Calculated properties

atomic Ni adsorbed on Ni-terminated δ-Ni2Si(100) (axes b < a < c) precovered with 8.6 SiCl per nm², periodic surface cell of 1.05 square nanometres / rev-vdW-DF2 (remark: the layer rearranges into a lower form than its reference) / minimum bond length from adsorbed-species nickel to surface silicon: 2.26 Å / shortest bond from adsorbate Ni to surface Ni: 2.51 Å
tetragonal STO in #140, substitutional Tc impurity at the Ti site, charge -1, spin 1, about C2h symmetry, nucleus: O with 1 Ti at 1.87 Å, 1 Tc at 2.01 Å and 2 Sr at 2.70 to 2.71 Å, 2.01 Å from the atom with the most spin, mean of 2 alike / DD-PBE0 on HSE06 geometries (remark: some of the distortion may be the host's own) / a_iso(¹⁷O): 0.20 MHz / anisotropic ¹⁷O hyperfine coupling constant b (A∥ = a + 2b): 2.30 MHz / ¹⁷O C_Q: -2.00 MHz / Voronoi spin population of the atom: 0.058 electrons